Fe6InSi [P-6m2]
functional: DFT-LDA
density of states N(E) averaged over approximately E_F ± 0.2 eV: 0.864 states/eV per atom
spin polarization near the Fermi level: -5.91 %
largest atomic spin magnetic moment: 2.027 μB

cubic CdCu4Zr [F-43m, cubic], with the lattice vectors of ZrCu4Zn
functional: DFT (PBEsol)
density of states N(E) averaged over approximately E_F ± 0.2 eV: 0.211 states/eV per atom
VRH shear modulus G: 83.41 GPa
polycrystalline Young's modulus (Hill): 217.6 GPa
single-crystal elastic constant C11: 273.6 GPa
single-crystal elastic constant C12: 141.7 GPa
single-crystal elastic constant C44: 97.61 GPa

rhombohedral ZnCuPdLa [R3m, rhombohedral]
functional: WC
density of states N(E) averaged over approximately E_F ± 0.2 eV: 0.621 states/eV per atom
mean Fermi velocity ⟨v_F⟩: 4.864 10⁵ m/s

Mo3Pt4Co [Cmm2]
functional: r2SCAN+rVV10
density of states N(E) averaged over approximately E_F ± 0.2 eV: 0.814 states/eV per atom

orthorhombic Al3Ni2PtCo2 [Pmm2, orthorhombic]
functional: DFT-LDA
density of states N(E) averaged over approximately E_F ± 0.2 eV: 0.601 states/eV per atom

tetragonal W5Ta4Al [P4/mmm, tetragonal]
functional: DFT (PBEsol)
density of states N(E) averaged over approximately E_F ± 0.2 eV: 0.726 states/eV per atom

cubic NiMn7 [Im-3m, cubic]
functional: DFT (PBEsol)
density of states N(E) averaged over approximately E_F ± 0.2 eV: 1.858 states/eV per atom
spin polarization near the Fermi level: 35.44 %
largest atomic spin magnetic moment: 0.874 μB

cubic AlCoPtMn [F-43m, cubic]
functional: HSE06 hybrid DFT
density of states N(E) averaged over approximately E_F ± 0.2 eV: 0.275 states/eV per atom
spin polarization near the Fermi level: -0.29 %
VRH shear modulus G: 79.99 GPa
polycrystalline Young's modulus (Hill): 204.2 GPa
single-crystal elastic constant C11: 215.6 GPa
single-crystal elastic constant C12: 120.3 GPa

monoclinic Cr2TiS6 [C2/m, monoclinic], +1.5% strain applied along the [010] axis
functional: rVV10
density of states N(E) averaged over approximately E_F ± 0.2 eV: 0.475 states/eV per atom
spin polarization near the Fermi level: 66.33 %
largest atomic spin magnetic moment: 2.280 μB
strain energy: 1.332 meV atom⁻¹
stress along the uniaxial loading direction (positive for tension): 1.635 GPa

tetragonal Ir2TiSc [P4/mmm, tetragonal]
functional: vdW-DF-cx
density of states N(E) averaged over approximately E_F ± 0.2 eV: 0.561 states/eV per atom
mean Fermi velocity ⟨v_F⟩: 4.285 10⁵ m/s

Rh2AuGe [Fm-3m]
functional: DFT (PBEsol)
density of states N(E) averaged over approximately E_F ± 0.2 eV: 0.622 states/eV per atom
mean Fermi velocity ⟨v_F⟩: 3.721 10⁵ m/s

cubic PdTe [Fm-3m, cubic]
functional: r2SCAN+rVV10
density of states N(E) averaged over approximately E_F ± 0.2 eV: 0.567 states/eV per atom
mean Fermi velocity ⟨v_F⟩: 10.06 10⁵ m/s